When PbZn2CdSSe3 (space group Pmm2, orthorhombic) is calculated with PET-OMAD-S (machine-learned potential), the volume is 26.3 Å³ per atom. When AgCu5 (space group P4/mmm, tetragonal) is calculated with r2SCAN+SOC, the electronic density of states near the Fermi level (within about 0.4 eV) is 0.293 states/eV per atom. When a neutral missing sulfur atom (VS) (site 2 of 4) in a sheet of scandium thiophosphate (36 atoms per supercell) is calculated with N12-SX (remark: doubtful), the IP is 6.50 eV. We ran r2SCAN on a (110) film of CuAu5Sn4 (about 12 Å thick, with Si for the outermost Sn) and found that its electronic density of states near the Fermi level (within about 0.2 eV) is 0.402 states/eV per atom. In the lab, bulk CuAlSe2 (chalcopyrite, I-42d) shows a band gap of 2.67 eV. When the (11-20) face of copper aluminum diselenide (space group R3m, rhombohedral) (7.9 Å slab) is calculated with LDA, the theoretical Eg (direct) is 1.220 eV. When selenium-site sulfur (SSe) in MgAl2Se4 (space group P-42m, tetragonal) (1 out of 16) is calculated with AM05 (remark: doubtful: it includes the strain energy of another functional's geometry), the energy of substitution is -0.26 eV. Experiment gives CoBr2 (P-3m1) an ordered moment of 2.8 μB (hexagonal, for Co, neutron diffraction). We ran r2SCAN+rVV10 on CoBr2 (space group P-3m1) and found that its maximum site-projected spin moment is 2.605 Bohr magnetons. When magnesium-site indium (InMg) in MgMoRh2 (space group P4/mmm, tetragonal) (1 out of 8) is calculated with GAM, the electronic density of states near the Fermi level (within about 0.4 eV) is 0.702 states/eV per atom. We ran rev-vdW-DF2 on ZrHf2SeS5 (space group Cm, monoclinic) and found that its volume is 22.6 Å³ per atom. When the (100) surface of Sr2GaNbO6 (space group I4/m) (11.1 Å film) is calculated with r2SCAN, the EA is 2.85 eV. When antimony-site tellurium (TeSb) (site 2 of 3) in In4Ga3Sb7 (space group R3, rhombohedral) (1 out of 14) is calculated with BEEF-vdW (remark: doubtful: it includes the strain energy of another functional's geometry), the energy of substitution is -0.39 eV. When a neutral missing tellurium atom (VTe) (site 1 of 8) in Cd3Zn5Te8 (space group R3m, rhombohedral) (48-atom cell, μi = μi(pure element)) is calculated with r2SCAN+D4 (remark: doubtful: it includes the strain energy of another functional's geometry), the E_f is 3.45 eV. We ran HISS on the (100) surface of Cs2CuAuI6 (space group I4/mmm) (16.1 Å film) and found that its theoretical Eg (direct) is 1.885 eV. We ran r2SCANh on a neutral yttrium-on-aluminum antisite defect (YAl) in YSc4AlN6 (space group P3m1, trigonal) (48 atoms per supercell) and found that its theoretical widest DOS gap near the Fermi level EF is 0.937 eV and its theoretical E_LUMO − E_HOMO is 0.937 eV. We ran r2SCAN on V3Si5Ge (space group C2, monoclinic) and found that its electronic density of states near the Fermi level (within about 0.4 eV) is 0.445 states/eV per atom and its alloy formation enthalpy from the P6422 parent compounds VSi2 and VGe2 is 17.67 meV/atom. We ran PBEsol on the (100) surface of rutile CrO2 (space group P42/mnm) (8.8 Å film) and found that its vacuum work function is 5.99 eV. We ran PET-OMat-S (machine-learned potential) on Ga substituting for Sn in Pd6SnTe2 (space group Cm) (1 in 4) and found that its energy of substitution is 0.06 eV. We ran r2SCAN on Rb4KH5 (space group R-3m, rhombohedral) (remark: doubtful) and found that its hole effective mass (harmonic mean over directions) is 1.024 m_e. We ran HSE06 on Ni4Au2Cu2Ag (space group Cm) and found that its electronic density of states near the Fermi level (within about 0.4 eV) is 0.255 states/eV per atom, its spin polarisation in the vicinity of the Fermi level is -14.06 % and its maximum site-projected spin moment is 0.970 Bohr magnetons. When Ga substituting for In in Y6FeIn2 (space group P-62m) (1 in 6) is calculated with PBEsol+DMFT, the maximum long-time d-shell magnetic moment in the paramagnetic phase is 0.535 Bohr magnetons and the largest unscreened (instantaneous) d-shell local moment is 1.953 Bohr magnetons. We ran SevenNet-0 (machine-learned potential) on PtNi2Cu3 (space group P-6m2, hexagonal) (remark: without LO-TO splitting) and found that its maximum zone-center phonon frequency (no LO-TO splitting) is 271 cm^-1. We ran HSE06 on Ti3Ga (space group Pmmn) and found that its electronic density of states near the Fermi level (within about 0.2 eV) is 0.511 states/eV per atom. When Rb3TiCl6 (space group R-3, rhombohedral) is calculated with HSE06, the net magnetization is 0.10 μ_B/atom. When a (0001) surface slab of Mg2Sc3Pd4 (~9 Å thick, indexed on the ordered crystal's axes, outermost Sc replaced by Hf) is calculated with r2SCAN, the theoretical electronic band gap is 0.00 eV. We ran PBEsol on the (0 1 0) face of dihafnium nitride (space group Pnnm, orthorhombic) (10.9 Å slab) and found that its vacuum work function is 3.59 eV. We ran rVV10 on ScSb5Se3Te6 (space group Cm) and found that its electron effective mass m* is 0.33 m_e. We ran PBE0@PBE on a sheet of Bi2Sb2STe5 (space group Cm) (2 layers) and found that its theoretical electronic band gap is 1.32 eV. We ran r2SCAN on the (11-20) face of Rb4PtAs2 (space group R-3m, rhombohedral) (5.8 Å slab) and found that its mean NN distance is 2.887 Å, its distance between the top and bottom atomic planes of the slab is 3.795 Å and its smallest interatomic separation is 2.340 Å. We ran PBEsol on a neutral Ti vacancy (site 2 of 3) in Ti3VO6 (space group Pm) (30-atom cell) (remark: doubtful) and found that its electronic density of states near the Fermi level (within about 0.4 eV) is 0.383 states/eV per atom, its spin polarisation in the vicinity of the Fermi level is 2.37 %, its total spin moment per cell is 2.273 Bohr magnetons and its maximum site-projected spin moment is 1.314 Bohr magnetons. When the (0 1 0) face of Cr3Pd7 (space group C2/m, monoclinic) (7.7 Å slab) is calculated with r2SCAN+rVV10 (remark: not the ground state), the vacuum work function is 4.69 eV. We ran SCAN on the (0 0 1) face of MgY2F8 (space group C2/m, monoclinic) (12.9 Å slab) and found that its IP is 8.36 eV. When OsGa2 (space group Fddd, orthorhombic) is calculated with HSE06, the theoretical widest DOS gap near the Fermi level EF is 1.275 eV and the theoretical E_LUMO − E_HOMO is 1.275 eV.